DFT results

HISS run on alpha-Al2O3 (R-3c), interstitial N, net spin 1 μB at charge 0 and 0 μB at charge -1, in a metastable form at charge -1 finished: mass-weighted displacement ΔQ between the charge states (0/-1) = 1.61 amu^½ Å, largest displacement of an atom between the charge states (0/-1) = 0.21 Å
r2SCAN+rVV10 run on 4L GaSe (AbbA/BaaB/AccA/CaaC), stacking notation starts at the bottom, capitals mark anions (remark: not checked against measurements) finished: share of the conduction band minimum on layer 1 from the bottom = 20 %, share of the conduction band minimum on layer 2 from the bottom = 32 %, share of the conduction band minimum on layer 3 from the bottom = 30 %, share of the conduction band minimum on layer 4 from the bottom = 18 %
HSE06 run on B1 MgO, B-on-Mg substitution paired with a Na-on-Mg substitution, charge -1, spin 1/2, about Cs symmetry, nucleus: O with 6 Mg at 2.05 to 2.12 Å, 4.2 Å from the atom with the most spin, mean of 2 alike finished: principal ¹⁷O hyperfine value (smallest in size) = -6.59 MHz, principal ¹⁷O hyperfine value (middle in size) = -6.62 MHz, principal ¹⁷O hyperfine value (largest in size) = -7.64 MHz, core-polarization part of the isotropic ¹⁷O hyperfine coupling = 0.06 MHz
LDA run on anatase polymorph of TiO₂ doped substitutionally with 1 Pb (for Ti) and interstitially with 2 H per 16 formula units, space group C2, fully optimized lattice, most stable atomic arrangement found, axes referred to ideal anatase with a ≤ b (remark: the same calculation in r2SCAN+rVV10 missed its lab check) finished: soft-mode frequency along a = 251 cm-1, soft-mode frequency along b = 251 cm-1, soft-mode frequency along c = 358 cm-1, soft-mode share of the ionic permittivity along a = 0.11, soft-mode share of the ionic permittivity along b = 0.11, soft-mode share of the ionic permittivity along c = 0.13